Simulation summary

Mn(OH)Cl (Pnma, #62)
functional: r2SCAN+U+rVV10
remark: without LO-TO splitting
highest zone-center phonon frequency: 3740 cm⁻¹

CrOSe (C2/m, #12)
functional: r²SCAN
remark: without LO-TO splitting
highest zone-center phonon frequency: 572 cm⁻¹

SeS (C2)
functional: r2SCAN+rVV10
remark: without LO-TO splitting
highest zone-center phonon frequency: 419 cm⁻¹

Na3FeO3 (P21/c)
functional: r2SCAN+U
remark: without LO-TO splitting
highest zone-center phonon frequency: 709 cm⁻¹